DFT results

At the DFT-HSE06 level, BaPbS2 [P21/c, no. 14] shows a calculated minimum vertical gap between the valence and conduction bands of 2.23 eV.